Simulation summary

CeThO4 (R-3m) by HSE06 => volume per atom 13.8 A^3/atom
Fe3TaSb2O12 (Cmmm, No. 65) by r²SCAN+U => mass density 6.50 g/cc
KLa3Sc2Ru4As4O5 (P4/mmm, No. 123) by r2SCAN => mass density 6.86 g/cc, energy relative to the most stable decomposition products 24 meV/atom, cohesive energy of the solid 5.90 eV per atom, N(E_F) 0.37 per eV per atom
potassium magnesium phosphide K4MgP14 (P2/c, No. 13) by LAK => volume per atom 28.4 A^3/atom
indium aluminum antimonide InAlSb2 (I-42d, No. 122) by r²SCAN+rVV10 => formation energy -0.22 eV per atom
YAg3Se3 (R-3), carriers: electrons by PBEsol, with HSE06's band energies => acoustic-phonon resistivity share ρ_ac/ρ for electrons (nearest 5%) 0.00 %, HSE06 electron DOS effective mass 0.17 m_e
ZrMo2O8 (zirconium molybdate) (P-3m1, No. 164) by a learned potential, harmonic, on a structure that the potential relaxed and DFT didn't => minimum optical mode frequency at Γ from a machine-learning force field (MLFF, imaginary modes negative) 22 cm⁻¹, ω_max(Γ) (MLIP, no LO-TO splitting) 1022 cm⁻¹, lowest vibrational wavenumber among modes that double the unit cell (machine-learned force field, negative when imaginary) -20 cm⁻¹, frequency of the most unstable phonon mode with a machine-learned interatomic potential (negative, or 0 if all modes are stable) -20 cm⁻¹, highest phonon frequency from a machine-learned interatomic potential 1033 cm⁻¹
Sc4O5 (I4/m) by r2SCAN => volume per atom 11.6 A^3/atom